DFT results

formula, symmetry, case, method, remark, result
Na3LaH2O2, R-3m, -, HSE06, -, calculated minimum direct energy gap 5.12 eV
"NV defect in the −1 charge state in zinc-blende SiC with a cap of three germanium atoms at a strain of (−2%, −2%, +2%)", -, -, our DFT code (PBE), -, ZPL energy 1.209 eV; radiative lifetime 61.1 ns; permanent dipole moment change Δμz 1.72 D
Mg2Au3PaO6, C2/m, "gap: HSE06, wavelength: 589, thickness: 500", "r2SCAN with independent particles and HSE06's gap, at 589 nm", -, refractive index n at 589 nm (below the direct band gap) 2.51; refractive-index anisotropy Δn at 589 nm (when below the direct energy gap) 0.258
Ir(111) at 250 °C and 100 Pa, -, -, VASP (RPBE), -, min. ΔEex with the 2nd layer 0.00 eV; O + H reaction barrier 1.23 eV; OH + H reaction barrier 0.87 eV; log₁₀ of the cleaning time t_clean in s -1.21
LaCo2B2, I4/mmm, -, r2SCAN, -, density 7.01 g/cm^3; ΔE vs. competing phases -64 meV atom⁻¹; cohesive energy Ec 5.59 eV per atom; density of states at the Fermi level 0.40 per eV per atom
CsBaF3, Pnma, -, HSE06, -, calculated band gap 7.8 eV
SbO(PO4), C2/c, -, r2SCAN+rVV10, -, density 4.49 g/cm^3; ΔE vs. competing phases -106 meV atom⁻¹; cohesive energy Ec 4.93 eV per atom
"GaSb, doped with 10^17.5 cm⁻³ Zn, grown at 425 °C with anion share 0.7", -, -, VASP (PBEsol), "in holes, at the solubility limit", log10 of the doping limit per cubic centimeter 20.56
"Ga3InAs4-on-GaAs stack (GaAs strain +0%, cation-first sequence)", -, -, VASP (LAK), positive if it keeps its carrier in the second material, CBM offset -0.240 eV
CdZn25OS25, R3, -, HSE06, -, net magnetization 0.0 μB per atom
Mg4Ga3B6, R-3m, "(0001) facet, alternative termination", r2SCAN, -, surface energy γ 0.9 J/m2
Ga2UO6, Cm, -, r2SCAN+rVV10, -, calculated band gap 2.3 eV